First-principles data

Crystal, Space group, System, Method, Remark, Result
Ru2CoNi, P-6m2, "(11-20) surface, 6.5 Å film", r²SCAN, doubtful, work function 4.42 eV
orthorhombic Co₅Ni₃B₄, Amm2, -, GGA-PBEsol, -, volume 8.4 Å³/atom
RbCuCl3, I4/mmm, "(100) surface, 10.2 Å film", HISS, -, calculated smallest direct gap 0.570 eV
tetragonal YB₄, P4/mbm, "gallium-for-boron substitution (site 1 of 3), 1 in every 32 substituted", mBEEF, doubtful: it includes the strain energy of another functional's geometry, substitution energy 4.75 eV
orthorhombic Co₃NiSi₂, Pmn2₁, "neutral nickel-on-silicon antisite defect (next to 8 Co and 2 Ni), 24-atom cell, chemical potentials of the pure elements", HSE, doubtful: it includes the strain energy of another functional's geometry, defect formation energy 1.39 eV
tetragonal Ag₄Al₃(101) surface, I4/mmm, 8.5 Å thick, r²SCAN, -, density of states within about 0.2 eV of the Fermi level 0.331 states/eV per atom
tetragonal ScFe₄P₂, P4₂/mnm, -, DFT-LDA, -, density of states within about 0.4 eV of the Fermi level 1.063 states/eV per atom; spin polarisation near the Fermi level -3.48 %; largest spin moment on one atom 0.440 μB
Ru3RhPt2, P3m1, "(11-20) surface, 5.4 Å film", r²SCAN, -, density of states within about 0.2 eV of the Fermi level 1.538 states/eV per atom